Computed values

* H interstitial in low-density amorphous InGaZnO4 (5.24 g/cm³), independent structural model 5 with 168 atoms: HSE06 (relaxed in HSE06) (remark: a learned potential made the glass; the activation energy is too high, to judge by measurements) long-range diffusion barrier relative to the most stable site, q = +1 1.28 eV